Computed values

We ran MACE-MPA-0 (machine-learned potential) on tetragonal TaNb₉ (space group P4/mmm, no. 123) (+2% biaxial strain in the (001) plane, other dimensions held) and found that its energy difference ΔE with respect to the unstrained lattice is 15.19 meV atom⁻¹ and its average of the two in-plane principal stresses (tension taken as positive) is 6.280 GPa. We ran r2SCAN on trigonal K₃BiAs₆Se₁₂ (space group P-3, no. 147) (-1% uniaxial strain along [1-100]) and found that its energy difference ΔE with respect to the unstrained lattice is 0.359 meV atom⁻¹ and its σ_uniaxial (tensile > 0) is -0.360 GPa. When Ti2Cu3 (space group I4/mmm) (+0.5% biaxial strain in the (001) plane) is calculated with EAM (force field), the energy difference ΔE with respect to the unstrained lattice is 0.065 meV atom⁻¹ and the average of the two in-plane principal stresses (tension taken as positive) is 0.229 GPa. When monoclinic Pt₂SnGeSe₂ (space group P2₁, no. 4) (-1.5% biaxial strain in the (001) plane) is calculated with MACE-MPA-0 (machine-learned potential), the energy difference ΔE with respect to the unstrained lattice is 5.882 meV atom⁻¹ and the average of the two in-plane principal stresses (tension taken as positive) is -3.209 GPa. We ran rVV10 on NiPtO4 (space group P-3m1) (-1% uniaxial strain along [0001]) and found that its energy difference ΔE with respect to the unstrained lattice is 0.173 meV atom⁻¹ and its σ_uniaxial (tensile > 0) is -0.493 GPa. When hexagonal V₅Ge₃ (space group P6₃/mcm, no. 193) (-1.5% biaxial strain in the (0001) plane) is calculated with CHGNet 0.3.0 (machine-learned potential), the energy difference ΔE with respect to the unstrained lattice is 3.384 meV atom⁻¹ and the average of the two in-plane principal stresses (tension taken as positive) is -2.716 GPa. We ran PBEsol on cubic Li₆PO₅I (space group F-43m, no. 216) (+2% biaxial strain in the (001) plane) and found that its energy difference ΔE with respect to the unstrained lattice is 3.072 meV atom⁻¹ and its average of the two in-plane principal stresses (tension taken as positive) is 2.163 GPa. When monoclinic BaSrZr₂As₄O₁₆ (space group C2/m, no. 12) (+2.4% shear strain between [010] and [001]) is calculated with PET-OMat-S (machine-learned potential), the energy difference ΔE with respect to the unstrained lattice is 0.896 meV atom⁻¹ and the τ is 0.715 GPa. When Ta2Se3 (space group P21/m) (-1.5% biaxial strain in the (001) plane) is calculated with PET-OMat-S (machine-learned potential), the energy difference ΔE with respect to the unstrained lattice is 3.172 meV atom⁻¹ and the average of the two in-plane principal stresses (tension taken as positive) is -1.732 GPa. We ran r2SCAN on orthorhombic Lu₂Cu₂SrPbS₆ (space group Amm2, no. 38) (-0.75% uniaxial strain along [100]) and found that its energy difference ΔE with respect to the unstrained lattice is 0.404 meV atom⁻¹ and its σ_uniaxial (tensile > 0) is -0.830 GPa. When cubic Tl₂SnCl₆ (space group Fm-3m, no. 225) (-0.75% biaxial strain in the (001) plane) is calculated with LDA, the energy difference ΔE with respect to the unstrained lattice is 0.341 meV atom⁻¹ and the average of the two in-plane principal stresses (tension taken as positive) is -0.301 GPa. We ran SevenNet-l3i5 (machine-learned potential) on MoAu5 (space group P2/m) (+1.6% biaxial strain in the (001) plane, other dimensions held) and found that its energy difference ΔE with respect to the unstrained lattice is 8.044 meV atom⁻¹ and its average of the two in-plane principal stresses (tension taken as positive) is 4.324 GPa. We ran PET-OMat-S (machine-learned potential) on monoclinic Ir₇Al₃ (space group C2/m, no. 12) (-2% biaxial strain in the (010) plane) and found that its energy difference ΔE with respect to the unstrained lattice is 13.55 meV atom⁻¹ and its average of the two in-plane principal stresses (tension taken as positive) is -8.217 GPa. When monoclinic Sc₅SiSeS₃ (space group Cm, no. 8) (-3.6% biaxial strain in the (010) plane) is calculated with PET-OMat-S (machine-learned potential), the energy difference ΔE with respect to the unstrained lattice is 39.11 meV atom⁻¹ and the average of the two in-plane principal stresses (tension taken as positive) is -10.14 GPa. When tetragonal PtRhNiAl₃ (space group P4mm, no. 99) (-2.4% uniaxial strain along [110]) is calculated with SevenNet-l3i5 (machine-learned potential), the energy difference ΔE with respect to the unstrained lattice is 1.743 meV atom⁻¹ and the σ_uniaxial (tensile > 0) is -1.701 GPa. When monoclinic Pt₂Pd₅ (space group C2/m, no. 12) (+1% biaxial strain in the (001) plane) is calculated with EAM (force field), the energy difference ΔE with respect to the unstrained lattice is 2.228 meV atom⁻¹ and the average of the two in-plane principal stresses (tension taken as positive) is 2.380 GPa. When U2Ni3Al (space group P63/mmc) (+1.6% uniaxial strain along [11-20]) is calculated with SevenNet-0 (machine-learned potential), the energy difference ΔE with respect to the unstrained lattice is -10.18 meV atom⁻¹ and the σ_uniaxial (tensile > 0) is -3.652 GPa. When Ag (+0.75% biaxial strain in the (110) plane) is calculated with SevenNet-0 (machine-learned potential), the energy difference ΔE with respect to the unstrained lattice is 0.553 meV atom⁻¹ and the average of the two in-plane principal stresses (tension taken as positive) is 0.656 GPa. We ran r2SCAN on monoclinic InNbO₄ (space group P2/c, no. 13) (-1.6% uniaxial strain along [100]) and found that its energy difference ΔE with respect to the unstrained lattice is 1.544 meV atom⁻¹ and its σ_uniaxial (tensile > 0) is -2.289 GPa. When tetragonal Rb₂TiBrCl₅ (space group I4mm, no. 107) (+2.25% uniaxial strain along [110]) is calculated with r2SCAN, the energy difference ΔE with respect to the unstrained lattice is 0.493 meV atom⁻¹ and the σ_uniaxial (tensile > 0) is 0.340 GPa. When rhombohedral InGa₃BP₅ (space group R3m, no. 160) (-2.25% biaxial strain in the (11-20) plane) is calculated with MACE-MPA-0 (machine-learned potential), the energy difference ΔE with respect to the unstrained lattice is 9.603 meV atom⁻¹ and the average of the two in-plane principal stresses (tension taken as positive) is -3.427 GPa. We ran PET-OMat-S+D3(BJ) (machine-learned potential) on orthorhombic AgSbS₂ (space group Pnma, no. 62) (+1% biaxial strain in the (010) plane, other dimensions held) and found that its energy difference ΔE with respect to the unstrained lattice is 1.410 meV atom⁻¹ and its average of the two in-plane principal stresses (tension taken as positive) is 0.936 GPa. When cubic Fe (space group Fm-3m, no. 225) (+1.5% uniaxial strain along [111], other dimensions held) is calculated with PET-OMat-S (machine-learned potential), the energy difference ΔE with respect to the unstrained lattice is 1.888 meV atom⁻¹ and the σ_uniaxial (tensile > 0) is 3.779 GPa. We ran r2SCAN on PbGe2Si5 (space group Pmm2) (-1.2% uniaxial strain along [001]) and found that its energy difference ΔE with respect to the unstrained lattice is 1.102 meV atom⁻¹ and its σ_uniaxial (tensile > 0) is -1.233 GPa.